First-principles data

At the r²SCAN+D3(BJ) level, HgBr2 (R-3m) (on the lattice of CdBr2) shows a calculated minimum direct band gap of 2.160 eV. As measured, unstrained HgBr2 (Cmc21) has a band gap of 3.5 eV (end member of Hg(Br,I)2 series).